{"formula": "Cu2S", "sg": "#60", "xc": "HSE06", "E_form [eV/atom]": -0.24, "measured": "Cu2S (phase not stated): formation enthalpy -79.5 kJ/mol (298 K)"}
{"formula": "Cu4Pt3O8", "sg": "#166", "xc": "r²SCAN+U", "mass density [g cm⁻³]": 8.57, "energy relative to competing phases [meV atom⁻¹]": 189}
{"formula": "MgCN2", "sg": "I-42d", "xc": "r²SCAN+rVV10", "mass density [g cm⁻³]": 3.53, "cohesive energy [eV/atom]": 5.04}
{"formula": "GeO2", "sg": "#60", "xc": "r²SCAN", "total magnetic moment per atom [Bohr magnetons per atom]": 0.00}
{"formula": "Sc6O5N", "sg": "#47", "case": "(1 0 2) face", "xc": "r²SCAN", "surface energy per unit area [J/m2]": 1.31}
{"formula": "Be3CoS4", "sg": "#215", "case": "temperature: 300", "xc": "r²SCAN", "four-phonon scattering rate of heat-carrying phonons normalized to their total rate at room temperature (Boltzmann equation, r2SCAN functional) [%]": 5.4, "phonon MFP at 50% of cumulative κL at room temperature from the Boltzmann transport equation with r2SCAN [nm]": 193.3}
{"formula": "Ca4SbBr5", "sg": "#10", "xc": "phonons at Γ and the response to a field (r²SCAN+rVV10)", "static relative permittivity supplied to AMSET": 7.5, "effective polar optical phonon energy ħω_po [meV]": 25}
{"formula": "(OF2)(PF5)", "sg": "#31", "xc": "r²SCAN+rVV10", "mean atomic volume [Å³/atom]": 13.2}
{"formula": "MgAlB4", "sg": "#65", "xc": "r²SCAN", "square root of the Fermi-surface average of v_F² [10⁵ m/s]": 11.23}
{"formula": "Ag2HgGeTeSe3", "sg": "Cm", "xc": "r²SCAN+rVV10, with independent particles", "film extinction coefficient at 365 nm": 1.24, "real part of the film's complex refractive index at 365 nm": 3.01}
{"formula": "ScGaTi2TaSbO12", "sg": "Cm", "case": "(100) surface", "xc": "r²SCAN", "surface energy per unit area [J/m2]": 1.09}
{"formula": "pyrochlore Sm2Zr2O7", "xc": "r²SCAN", "mass density [g cm⁻³]": 6.60, "energy relative to competing phases [meV atom⁻¹]": 0, "measured": "density 6490 kg/m³"}